HgPb₃SeTe₃ (Amm2), neutral vacant tellurium site (next to 2 Hg and 4 Pb), 32-atom host supercell, chemical potentials taken from the elemental phases by r2SCAN+rVV10 (remark: doubtful: it includes the strain energy of another functional's geometry) -> formation energy E_f 1.90 eV
Bi₂Sb₂SeTe₅, neutral selenium-on-bismuth antisite (next to 1 Se and 5 Te) in a sheet, 20-atom host supercell, chemical potentials taken from the elemental phases by GGA-PBEsol -> formation energy E_f 1.28 eV
GeO₄Sn (P2/c), neutral vacant oxygen site (next to 1 Ge and 2 Sn), 24-atom host supercell, chemical potentials taken from the elemental phases by DFT-LDA (remark: doubtful: it includes the strain energy of another functional's geometry) -> formation energy E_f 4.39 eV
bct In, neutral single vacancy, 27-atom host supercell, chemical potentials taken from the elemental phases by MACE-MPA-0 (machine-learned potential) (remark: doubtful) -> formation energy E_f 0.36 eV; vs expt.: In (I4/mmm): vacancy formation energy 13.1 kcal/mol, or 0.568 eV
GeSi₆Sn (P-42m), neutral tin-on-germanium antisite, 32-atom host supercell, chemical potentials taken from the elemental phases by vdW-DF-cx (remark: doubtful: it includes the strain energy of another functional's geometry) -> formation energy E_f 0.46 eV
theta-Al₂O₃ (C2/m), neutral vacant oxygen site (site 3 of 3), 30-atom host supercell, O-rich regime by MACE-MPA-0+D3(BJ) (machine-learned potential) -> formation energy E_f 8.10 eV
6H-ZnS (P63mc), neutral Zn vacancy (site 3 of 3), 36-atom cell, Zn-rich by GGA-PBEsol -> formation energy E_f 4.09 eV
SrAl4O7 (C2/c), neutral Sr interstitial, 24-atom cell, from the pure elements by MACE-MPA-0 (machine-learned potential) -> formation energy E_f 2.87 eV
CuPtSn₂ (P-6m2), neutral vacant tin site (next to 6 Pt), 32-atom host supercell, chemical potentials taken from the elemental phases by GGA-PBE (remark: doubtful: it includes the strain energy of another functional's geometry) -> formation energy E_f 2.26 eV
MgN₂Sn (P-6m2), neutral vacant tin site, 32-atom host supercell, chemical potentials taken from the elemental phases by GGA-PBE -> formation energy E_f 6.21 eV
EuB6 (Pm-3m), neutral B interstitial, 28-atom cell, Eu-rich by GGA-PBEsol -> formation energy E_f 4.31 eV
Au₄In₂Rb (I4/mcm), neutral indium-on-gold antisite, 28-atom host supercell, chemical potentials taken from the elemental phases by r2SCAN meta-GGA -> formation energy E_f 0.04 eV
orthorhombic CW₂, neutral vacant carbon site, 24-atom host supercell, W-rich regime by PET-MAD-S 1.6 (machine-learned potential) -> formation energy E_f 0.70 eV
SnPtS2Se2 (P2/m), neutral Se vacancy, 24-atom cell, from the pure elements by vdW-DF-cx (remark: doubtful: it includes the strain energy of another functional's geometry) -> formation energy E_f 2.05 eV
HgTe₂Zn (R3m), neutral vacant tellurium site (next to 3 Hg and 1 Zn), biaxial ε∥ = +2.4% in (0001) ({111} in cubic indices), 28 atoms/cell, μi from the pure elements by GGA-PBEsol (remark: doubtful) -> formation energy E_f 1.92 eV
Pb2ZrTiO6 (P4mm), neutral O vacancy (next to 1 Ti), 30-atom cell, from the pure elements by DFT-LDA -> formation energy E_f 4.85 eV
PtSiZr (Pnma), neutral silicon-on-platinum antisite, 24-atom host supercell, chemical potentials taken from the elemental phases by r2SCAN meta-GGA -> formation energy E_f 2.40 eV
wurtzite InP (P6₃mc), neutral indium-on-phosphorus antisite, 36-atom host supercell, In-rich regime by SevenNet-l3i5+D3(BJ) (machine-learned potential) -> formation energy E_f 1.44 eV
wurtzite AlAs (P6₃mc), neutral interstitial copper, 36-atom host supercell, As-rich regime by GGA-PBE -> formation energy E_f 1.78 eV
Al₂CHf₆N (C2/m), neutral aluminum-on-hafnium antisite (next to 1 C and 1 N), 30-atom host supercell, chemical potentials taken from the elemental phases by r2SCAN meta-GGA -> formation energy E_f 1.73 eV
Al₂S₃ (R-3c), neutral interstitial hydrogen, 40-atom host supercell, S-rich regime by r2SCAN+D4 -> formation energy E_f 2.47 eV
wurtzite AlP (P6₃mc), neutral phosphorus-on-aluminum antisite, 36-atom host supercell, P-rich regime by GGA-PBEsol -> formation energy E_f 1.60 eV
rhombohedral Sb (R-3m), neutral Sb vacancy, 32-atom cell, from the pure elements by PBE+D4 (remark: doubtful: it includes the strain energy of another functional's geometry) -> formation energy E_f 1.85 eV; vs expt.: Sb (rhombohedral, R-3m): vacancy formation energy 1.4 eV
Ni4AuCuSn2 (R-3m), neutral Au-on-Ni antisite (next to 1 Au, 3 Cu, 6 Ni and 4 Sn), 32-atom cell, from the pure elements by r2SCAN+rVV10 -> formation energy E_f 0.76 eV